DFT results

formula, space group, system, method, result
CaRu2As2, No. 139, "(100) surface plane, 6.2 Å thin film", PET-OMat-S (machine-learned potential), surface energy 1.37 J/m2
Hf2ZnN, No. 166, -, HSE06 hybrid DFT, density of states within about 0.2 eV of the Fermi level 0.292 states/eV per atom; mean Fermi velocity 5.820 10⁵ m/s